Simulation summary

Compound	Functional	Remark	Result
yttrium atom replacing selenium in a free-standing 2H-MoSe₂ monolayer	DFT-HSE06	-	stable charge state at midgap Fermi level 0.00 e; highest accessible stable charge state q 1 e; most negative stable charge state -1 e
an adatom of Si on free-standing monolayer 2H-MoS2	DFT-HSE06	-	stable charge state at midgap Fermi level 1 e; highest accessible stable charge state q 2 e; most negative stable charge state 0.00 e
zirconium atom replacing tungsten in a free-standing 2H-WSe₂ monolayer	DFT-HSE06	-	stable charge state at midgap Fermi level -1 e; highest accessible stable charge state q 0.00 e; most negative stable charge state -2 e
Ti substituting for Hf in free-standing monolayer 1T-HfSe₂	dielectric-dependent range-separated hybrid r²SCAN	-	stable charge state at midgap Fermi level 0.00 e; highest accessible stable charge state q 0.00 e; most negative stable charge state -1 e
interstitial atom of In sitting inside the free-standing InSe monolayer	dielectric-dependent range-separated hybrid r²SCAN	-	stable charge state at midgap Fermi level 1 e; highest accessible stable charge state q 1 e; most negative stable charge state -1 e
yttrium atom replacing sulfur in a free-standing 2H-WS₂ monolayer	r²SCAN+rVV10	-	stable charge state at midgap Fermi level 0.00 e
OH on Se's site in free-standing monolayer 1T-SnSe2	rev-vdW-DF2	-	stable charge state at midgap Fermi level 1 e
an adatom of Al on free-standing monolayer 1T-ZrS2	rev-vdW-DF2	a further charge may be stable	stable charge state at midgap Fermi level 1 e
Se on P's site in free-standing monolayer phosphorene	rev-vdW-DF2	-	stable charge state at midgap Fermi level 0.00 e
an adatom of Ni on free-standing monolayer h-BN	dielectric-dependent range-separated hybrid r²SCAN	-	stable charge state at midgap Fermi level 0.00 e; highest accessible stable charge state q 1 e; most negative stable charge state -1 e
Sn substituting for Hf in free-standing monolayer 1T-HfS₂	rev-vdW-DF2	-	stable charge state at midgap Fermi level 0.00 e
Ta on W's site in free-standing monolayer 2H-WTe2	dielectric-dependent range-separated hybrid r²SCAN	a charge is only barely stable	stable charge state at midgap Fermi level -1 e; highest accessible stable charge state q 1 e; most negative stable charge state -1 e
monolayer penta-PdSe₂ (free-standing) containing Y_Pd	r²SCAN+rVV10	-	stable charge state at midgap Fermi level 0.00 e
Te substituting for S in free-standing monolayer 1T-SnS₂	rev-vdW-DF2	a further charge may be stable	stable charge state at midgap Fermi level 0.00 e
same-plane pair of adjacent sulfur vacancies in an isolated GaS monolayer	DFT-HSE06	-	stable charge state at midgap Fermi level 0.00 e; highest accessible stable charge state q 2 e; most negative stable charge state -2 e
S substituting for Pt in free-standing monolayer 1T-PtS₂	dielectric-dependent range-separated hybrid r²SCAN	-	stable charge state at midgap Fermi level 0.00 e; highest accessible stable charge state q 1 e; most negative stable charge state -1 e